- Mg6CuGa (I4/mmm): r2SCAN mean atoms-in-molecules (AIM) charge on Mg 0.69 e, mean atoms-in-molecules (AIM) charge on Cu -1.89 e, mean atoms-in-molecules (AIM) charge on Ga -2.25 e
- WTeSe (P-6m2): r2SCAN+rVV10 mean atoms-in-molecules (AIM) charge on W 0.94 e, mean atoms-in-molecules (AIM) charge on Te -0.33 e, mean atoms-in-molecules (AIM) charge on Se -0.61 e
- Ba3Sr2Pt (Immm): r2SCAN mean atoms-in-molecules (AIM) charge on Ba 0.82 e, mean atoms-in-molecules (AIM) charge on Sr -0.31 e, mean atoms-in-molecules (AIM) charge on Pt -1.85 e
- Ca4Nb2O9 (P1): r2SCAN mean atoms-in-molecules (AIM) charge on Ca 1.59 e, mean atoms-in-molecules (AIM) charge on Nb 2.82 e, mean atoms-in-molecules (AIM) charge on O -1.34 e
- CoGeTe3 (R-3): r2SCAN+rVV10 mean atoms-in-molecules (AIM) charge on Co 0.21 e, mean atoms-in-molecules (AIM) charge on Ge 0.20 e, mean atoms-in-molecules (AIM) charge on Te -0.13 e
- Hf5Zr (P-62m): r2SCAN mean atoms-in-molecules (AIM) charge on Hf -0.09 e, mean atoms-in-molecules (AIM) charge on Zr 0.50 e
- Ti2WSi6 (C222): r2SCAN mean atoms-in-molecules (AIM) charge on Ti 1.26 e, mean atoms-in-molecules (AIM) charge on W 0.16 e, mean atoms-in-molecules (AIM) charge on Si -0.45 e
- Ca2NiIO6 (P21/c): r2SCAN+U mean atoms-in-molecules (AIM) charge on Ca 1.62 e, mean atoms-in-molecules (AIM) charge on Ni 1.33 e, mean atoms-in-molecules (AIM) charge on I 2.97 e, mean atoms-in-molecules (AIM) charge on O -1.26 e
- MgAg6In2 (P42/mnm): r2SCAN mean atoms-in-molecules (AIM) charge on Mg 1.56 e, mean atoms-in-molecules (AIM) charge on Ag -0.32 e, mean atoms-in-molecules (AIM) charge on In 0.18 e
- BaRh12B6 (R-3m): r2SCAN mean atoms-in-molecules (AIM) charge on Ba 1.32 e, mean atoms-in-molecules (AIM) charge on Rh -0.12 e, mean atoms-in-molecules (AIM) charge on B 0.02 e
- CaRh3Ge6 (Cmcm): r2SCAN mean atoms-in-molecules (AIM) charge on Ca 1.41 e, mean atoms-in-molecules (AIM) charge on Rh -0.62 e, mean atoms-in-molecules (AIM) charge on Ge 0.08 e
- TbAgAs2 (Pnma): r2SCAN mean atoms-in-molecules (AIM) charge on Tb 1.68 e, mean atoms-in-molecules (AIM) charge on Ag 0.01 e, mean atoms-in-molecules (AIM) charge on As -0.85 e
- BaSrMgRh (R3m): r2SCAN+rVV10 mean atoms-in-molecules (AIM) charge on Ba 0.82 e, mean atoms-in-molecules (AIM) charge on Sr 0.94 e, mean atoms-in-molecules (AIM) charge on Mg 1.07 e, mean atoms-in-molecules (AIM) charge on Rh -2.83 e
- Na6BaHg2 (P4/mmm): r2SCAN mean atoms-in-molecules (AIM) charge on Na 0.28 e, mean atoms-in-molecules (AIM) charge on Ba 1.22 e, mean atoms-in-molecules (AIM) charge on Hg -1.46 e
- fluorite-type NbH2 (Fm-3m): r2SCAN mean atoms-in-molecules (AIM) charge on Nb 1.34 e, mean atoms-in-molecules (AIM) charge on H -0.67 e
- VCr3Al (Cm): r2SCAN mean atoms-in-molecules (AIM) charge on V 0.40 e, mean atoms-in-molecules (AIM) charge on Cr -0.21 e, mean atoms-in-molecules (AIM) charge on Al 0.23 e
- PbH3SBr3 (Cm): r2SCAN+rVV10 mean atoms-in-molecules (AIM) charge on Pb 1.21 e, mean atoms-in-molecules (AIM) charge on H 0.15 e, mean atoms-in-molecules (AIM) charge on S 0.20 e, mean atoms-in-molecules (AIM) charge on Br -0.62 e
- Na3P4 (R-3c): r2SCAN mean atoms-in-molecules (AIM) charge on Na 0.83 e, mean atoms-in-molecules (AIM) charge on P -0.63 e
- Zr4TcZn3 (P4/mmm): r2SCAN mean atoms-in-molecules (AIM) charge on Zr 1.21 e, mean atoms-in-molecules (AIM) charge on Tc -1.59 e, mean atoms-in-molecules (AIM) charge on Zn -1.08 e
- Sr6IrGa (Amm2): r2SCAN mean atoms-in-molecules (AIM) charge on Sr 0.51 e, mean atoms-in-molecules (AIM) charge on Ir -2.20 e, mean atoms-in-molecules (AIM) charge on Ga -0.87 e
- C8H17NO8 (P-1): r2SCAN+rVV10 mean atoms-in-molecules (AIM) charge on C 0.76 e, mean atoms-in-molecules (AIM) charge on H 0.29 e, mean atoms-in-molecules (AIM) charge on O -1.23 e, mean atoms-in-molecules (AIM) charge on N -1.14 e
- Ba5Ga3 (I4/mcm): r2SCAN mean atoms-in-molecules (AIM) charge on Ba 0.98 e, mean atoms-in-molecules (AIM) charge on Ga -1.63 e
- 9R polytype of BaIrO3 (R-3m): r2SCAN mean atoms-in-molecules (AIM) charge on Ba 1.64 e, mean atoms-in-molecules (AIM) charge on Ir 1.66 e, mean atoms-in-molecules (AIM) charge on O -1.10 e
- YIr2Ge4 (Pnma): r2SCAN mean atoms-in-molecules (AIM) charge on Y 1.71 e, mean atoms-in-molecules (AIM) charge on Ir -1.21 e, mean atoms-in-molecules (AIM) charge on Ge 0.18 e